Simulation summary

TiNiAl4 (space group Amm2, no. 38) by SevenNet-l3i5 (machine-learned potential) => GH 32.63 GPa, E_VRH 89.74 GPa, Voigt-Reuss-Hill Poisson ratio ν_VRH 0.375, longitudinal sound velocity vl (polycrystalline) 6.376 km/s, polycrystalline transverse sound velocity 2.852 km/s, Debye temperature derived from elastic moduli 390.2 K
ScZr2ZnN (space group P4/mmm, no. 123) by PET-OMat-S (machine-learned potential) => GH 82.57 GPa, E_VRH 204.3 GPa, elastic modulus C11 277.6 GPa, elastic modulus C12 70.68 GPa, elastic modulus C13 60.15 GPa, elastic modulus C33 233.3 GPa
SrMgNBr (space group R-3m, no. 166) by PET-MAD-S 1.6+D3(BJ) (machine-learned potential) => GH 39.23 GPa, E_VRH 97.36 GPa, elastic modulus C11 121.5 GPa, elastic modulus C12 41.49 GPa, elastic modulus C13 26.37 GPa, elastic modulus C33 132.2 GPa
AlSbO4 (space group I-4, no. 82) by MACE-MPA-0 (machine-learned potential) => GH 12.02 GPa, E_VRH 29.34 GPa, elastic modulus C11 43.02 GPa, elastic modulus C12 -7.11 GPa, elastic modulus C13 14.16 GPa, elastic modulus C33 30.69 GPa
Sr2YAgSe4 (space group P2/m) by SevenNet-l3i5 (machine-learned potential) => GH 20.13 GPa, E_VRH 53.06 GPa, ω_max(Γ) of the simulation cell 178.7 cm⁻¹, Voigt-Reuss-Hill Poisson ratio ν_VRH 0.318, longitudinal sound velocity vl (polycrystalline) 3.825 km/s, polycrystalline transverse sound velocity 1.975 km/s
CsRb2K2H5 (space group C2/m, no. 12) by DFT (PBEsol) => GH 9.17 GPa, E_VRH 22.02 GPa, Voigt-Reuss-Hill Poisson ratio ν_VRH 0.201, longitudinal sound velocity vl (polycrystalline) 3.108 km/s, polycrystalline transverse sound velocity 1.901 km/s
RbK4AuP2 (space group R-3m, no. 166) by DFT (PBEsol) => GH 8.37 GPa, E_VRH 22.23 GPa, elastic modulus C11 38.73 GPa, elastic modulus C12 17.65 GPa, elastic modulus C13 8.12 GPa
In3PAs2 (space group I-4m2, no. 119) by DFT-LDA => GH 29.50 GPa, E_VRH 76.53 GPa, elastic modulus C11 108.5 GPa, elastic modulus C12 30.46 GPa, elastic modulus C13 49.98 GPa, elastic modulus C33 88.50 GPa
YAgTe2 (space group P2/m, no. 10) by MACE-MPA-0 (machine-learned potential) => GH 15.09 GPa, E_VRH 38.57 GPa, Voigt-Reuss-Hill Poisson ratio ν_VRH 0.278, longitudinal sound velocity vl (polycrystalline) 2.898 km/s, polycrystalline transverse sound velocity 1.607 km/s, Debye temperature derived from elastic moduli 167.7 K
NbTaCo (space group Imma) by MACE-MPA-0 (machine-learned potential) => GH 74.09 GPa, E_VRH 198.1 GPa, Voigt-Reuss-Hill Poisson ratio ν_VRH 0.337, longitudinal sound velocity vl (polycrystalline) 5.092 km/s, polycrystalline transverse sound velocity 2.525 km/s, Debye temperature derived from elastic moduli 335.9 K
FrTlIBr (space group P2/m, no. 10) by PET-MAD-S 1.6 (machine-learned potential) (remark: doubtful: it relaxed to a cell whose proportions differ from the given one's by over 8%) => GH 4.29 GPa, E_VRH 11.49 GPa, ω_max(Γ) of the simulation cell 73.57 cm⁻¹, alloy formation enthalpy from the R-3m parent compounds FrTlBr2 and FrTlI2 14.87 meV atom⁻¹, Voigt-Reuss-Hill Poisson ratio ν_VRH 0.338, longitudinal sound velocity vl (polycrystalline) 1.784 km/s
SrPdZnGa (space group R3m, no. 160) by PET-OMat-S (machine-learned potential) => GH 17.31 GPa, E_VRH 46.38 GPa, elastic modulus C11 96.65 GPa, elastic modulus C12 58.52 GPa, elastic modulus C13 21.04 GPa, elastic modulus C33 63.70 GPa